Simulation summary

Rb2TlBr3 (Immm, orthorhombic) (on the lattice of K2TlBr3) was studied in PBEsol, where its incompressibility equals 24 GPa.
Within HSE06, InTaO4 (Cmcm, orthorhombic) is found to have an incompressibility of 77 GPa. When InTaO4 (wolframite, P2/c) is measured, the bulk modulus is 179 GPa.
Within r²SCAN, Ta4InC2As (P-6m2, hexagonal) is found to have an incompressibility of 197 GPa.
Within r²SCAN, B19 VPt is found to have an incompressibility of 261 GPa.
Within PET-MAD-S 1.6 (machine-learned potential), MgY3Al2 (P4/mmm, tetragonal) is found to have an incompressibility of 54 GPa.
Within r²SCAN, Rb2KNbO4 (I-42m, tetragonal) is found to have an incompressibility of 33 GPa.
Ca2HFBr2 (P-4m2, tetragonal) was studied in PBEsol (remark: doubtful: it relaxed to a cell whose proportions differ from the given one's by over 8%), where its incompressibility equals 22 GPa.
ScFeC2 (P4/nmm, tetragonal) was studied in PET-OMat-S (machine-learned potential), where its incompressibility equals 192 GPa.